DFT (PBE) predicts that Pt2Ga3 [P-3m1] has a DOS within ~0.2 eV of EF of 0.228 states/eV per atom.
DFT (PBEsol) predicts that ZrWN [P3m1, no. 156] has a DOS within ~0.2 eV of EF of 0.312 states/eV per atom, an average Fermi velocity of 6.296 10⁵ m/s, a Voigt–Reuss–Hill shear modulus of 125.2 GPa, a VRH Young's modulus of 321.3 GPa, a single-crystal elastic constant C11 of 430.4 GPa and a single-crystal elastic constant C12 of 110.7 GPa.
DFT (PBEsol) predicts that LiGaGe [F-43m, no. 216] has a DOS within ~0.2 eV of EF of 0.031 states/eV per atom, a Voigt–Reuss–Hill shear modulus of 44.86 GPa, a VRH Young's modulus of 105.9 GPa, a single-crystal elastic constant C11 of 107.1 GPa, a single-crystal elastic constant C12 of 29.20 GPa and a single-crystal elastic constant C44 of 49.29 GPa.
DFT (PBEsol) predicts that bcc vanadium has a DOS within ~0.2 eV of EF of 1.707 states/eV per atom and an average Fermi velocity of 4.105 10⁵ m/s.
r2SCAN meta-GGA predicts that LaRhSi3 [I4mm, no. 107] has a DOS within ~0.2 eV of EF of 0.335 states/eV per atom, a free-carrier plasma energy averaged over all directions of 4.235 eV, a bare in-plane plasma frequency ωp,ab of 4.354 eV, an ωp ∥ c of 3.985 eV, a ⟨ρλ⟩ (orientational average) of 17.11 10⁻¹⁶ Ω m² and a basal-plane ρλ of 16.58 10⁻¹⁶ Ω m².
DFT (PBE) predicts that SnAs [Fm-3m] (on the lattice of SnTe) has a DOS within ~0.2 eV of EF of 0.633 states/eV per atom and an average Fermi velocity of 9.481 10⁵ m/s.
DFT (PBEsol) gives rutile iridium dioxide (pressurized to 4.5 GPa) a DOS within ~0.2 eV of EF of 0.456 states/eV per atom, a free-carrier plasma energy averaged over all directions of 4.019 eV, a bare in-plane plasma frequency ωp,ab of 4.337 eV, an ωp ∥ c of 3.292 eV, a ⟨ρλ⟩ (orientational average) of 11.69 10⁻¹⁶ Ω m² and a basal-plane ρλ of 10.45 10⁻¹⁶ Ω m².
DFT (PBE) gives NbAl [P-3m1, no. 164] a DOS within ~0.2 eV of EF of 0.713 states/eV per atom and an average Fermi velocity of 3.907 10⁵ m/s.